Relaxed structures from a DFT study of the recoil ejection of AlF(OH) from the surface of a rearranged form of amorphous Al2O3 with OH, then modified (added HF: 0.9 per nm²)

They can include metastable forms, forms that only their symmetry keeps from distorting, and reference structures, such as a clean host or a free molecule. Many lattices were held, and may come from another functional. Learned potentials proposed many of the starting structures, and made any amorphous part.

A slab (36 Al, 1 F, 15 H and 61 O atoms), relaxed in r2SCAN with the first 52 atoms held:
113
Lattice="10.3634 0 0 -0.0736 10.699 0 0 0 26.2" pbc="T T F"
H 0.559 4.656 2
H 9.607 0.713 2.199
H 5.632 10.403 2.731
O 0.467 5.129 2.829
O 9.748 10.666 2.761
H 9.216 6.821 3.071
O 5.081 10.394 3.52
H 5.85 3.325 3.611
H 1.074 0.032 3.696
O 8.667 6.339 3.703
O 9.895 2.857 3.856
O 7.309 9.059 3.923
O 7.394 1.112 4.008
O 5.21 2.731 4.013
O 2.407 3.369 4.13
Al 9.449 4.684 4.081
Al 1.776 5.05 4.104
O 2.843 6.349 4.106
Al 8.641 10.293 4.097
O 1.708 0.529 4.281
Al 1.059 2.227 4.485
Al 5.694 1.061 4.626
O 7.882 4.029 4.639
O 9.609 8.793 4.656
Al 8.473 2.212 4.85
Al 5.698 9.097 4.78
Al 8.071 7.672 4.858
O 3.776 9.044 5.201
Al 3.864 3.176 5.336
O 0.419 4.942 5.326
O 9.387 0.712 5.424
Al 3.141 7.388 5.432
O 4.031 1.361 5.509
O 6.329 7.542 5.528
Al 2.936 10.63 5.5
O 5.972 10.427 5.972
Al 6.879 4.149 6.114
O 0.801 2.328 6.245
O 5.134 4.168 6.174
Al 10.305 8.272 6.16
O 1.593 7.613 6.329
O 9.011 7.104 6.36
O 7.605 2.534 6.503
O 2.728 4.054 6.619
Al 0.226 0.58 6.739
O 4.096 6.629 6.674
Al 0.954 4.024 6.782
O 1.936 10.629 6.955
O 7.274 5.504 7.122
Al 5.875 6.843 7.183
O 9.971 9.604 7.252
Al 4.009 4.947 7.604
Al 6.015 10.047 7.674
Al 8.951 5.974 7.774
O 10.009 4.467 7.886
Al 1.748 7.211 8.046
Al 8.02 1.78 8.053
O 6.198 8.347 8.233
O 7.611 0.023 8.275
O 9.813 1.313 8.265
H 5.168 2.898 8.388
O 4.232 3.177 8.409
O 2.449 5.699 8.543
O 0.047 7.07 8.521
Al 2.743 10.345 8.483
O 4.537 10.496 8.603
O 5.199 5.774 8.667
Al 9.102 9.946 8.771
O 2.439 8.63 8.883
O 6.936 2.557 9.121
O 2.293 1.038 9.406
O 1.46 3.317 9.548
Al 10.212 4.294 9.684
O 8.682 5.599 9.681
O 8.561 8.495 9.708
Al 3.221 2.677 9.793
Al 0.586 1.635 9.855
Al 6.807 8.377 9.946
O 10.066 10.616 10.214
Al 2.315 5.328 10.277
Al 9.891 7.085 10.285
Al 4.726 0.001 10.419
Al 4.945 5.672 10.411
O 9.632 2.801 10.542
Al 6.166 2.753 10.637
O 4.67 1.752 10.676
O 3.625 4.259 10.679
O 0.63 5.572 10.696
Al 2.663 8.308 10.659
O 6.315 6.939 10.83
O 6.255 9.94 10.787
O 3.387 6.728 10.853
H 0.551 9.152 10.858
O 0.867 8.236 11.02
O 6.22 4.476 11.05
Al 7.588 5.666 11.139
O 3.391 9.782 11.14
H 9.578 10.439 11.07
O 1.415 1.495 11.705
H 2.004 0.722 11.799
O 7.255 1.87 11.82
O 8.844 6.911 11.838
Al 8.764 2.76 12.049
Al 7.092 0.113 12.171
H 8.621 7.751 12.262
O 8.436 4.488 12.385
O 8.61 10.103 12.374
H 0.843 1.639 12.503
H 9.183 5.006 12.724
H 9.11 10.438 13.129
O 9.766 2.042 13.289
F 6.024 10.675 13.496
H 9.726 2.286 14.217
